chlorine-passivated Ge(100)-2×1 surface with a single Cl on every dimer atom, surface Ge atom (bonded to 3 Ge, and to N of the adsorbate; 1.8 Å below the adsorbate-free surface's top heavy atom) beside reacted Hf(NMe2)4 (turned into C8H24ClHfN4 (with Cl from the slab, on Ge)), coverage 0.78 per nm² by PBEsol ΔSCF on r2SCAN+rVV10 geometries (remark: its lab check passed, but had no case like this; a 3p hole stands in for the 3d one; other products may be lower; less sure, as electrons probably drifted into a level that the hole pulls down) -> core-level Ge 3d5/2 binding energy (from the vacuum level of the adsorbate-free surface, calibrated to one measured line) 35.61 eV, core-level Ge 3d5/2 binding-energy shift (relative to the substrate's own line) 0.41 eV
clean Cu(100), Ge atom (in GeH3; bonded to 3 H, and to 4 Cu of the surface) of reacted GeH4 (split into GeH3 (on Cu) and H (on Cu)), coverage 0.99 per nm² by RPBE ΔSCF on r2SCAN+rVV10 geometries (remark: its lab check passed, but had no case like this; a 3p hole stands in for the 3d one; other products may be lower) -> core-level Ge 3d5/2 binding energy (from the Fermi level, calibrated to one measured line) 29.69 eV
Si$_{0.5}$Ge$_{0.5}$(100)-p(2×2) (clean, asymmetric-dimer model), surface Ge atom (bonded to 2 Ge and Si, and to O and Ru of the adsorbate; 2.7 Å below the adsorbate-free surface's top heavy atom) beside reacted RuO4 (split into ORu (on Ge and Si), 2 × O (on Ge and Si) and O (on Si)), coverage 0.82 per nm² by HSE06 ΔSCF on r2SCAN+rVV10 geometries (remark: its lab check passed, but had no case like this; one random arrangement of the alloy; a 3p hole stands in for the 3d one; other products may be lower) -> core-level Ge 3d5/2 binding energy (from the vacuum level of the adsorbate-free surface, calibrated to one measured line) 34.55 eV, core-level Ge 3d5/2 binding-energy shift (relative to the substrate's own line) 0.62 eV